First-principles data

GLLB-SC predicts that NaBaZrBiO$_6$ [F$\bar{4}$3m, cubic] (+1% isotropic strain within the (001) plane) (remark: doubtful) has a hole eff. mass (directional harmonic avg.) of 1.640 mₑ.
DFT (PBE) gives InGaO$_3$ [Cm, monoclinic] (+1.5% isotropic strain within the (100) plane) (remark: doubtful) a hole eff. mass (directional harmonic avg.) of 2.721 mₑ.